DFT results

An O atom (bonded to 3 In and 1 Ga; 3.39 Å from the defect) at interstitial H (charge +1; as a hydroxyl; nearest metals In at 2.4 Å, In at 2.4 Å, In at 2.7 Å, Ga at 2.7 Å and Ga at 2.9 Å) in amorphous In-Ga oxide (In:Ga = 2:1) was studied in r²SCAN (remark: not checked against measurements; a learned potential made the glass; without the cell's charged background, about 0.2 eV higher per unit of positive charge; with the core hole its sign may differ), where its initial-state O 1s binding-energy shift (relative to its element's mean in the defect-free film) equals 0.10 eV and its initial-state O 1s binding-energy shift (relative to the same atom without the defect) equals 0.07 eV.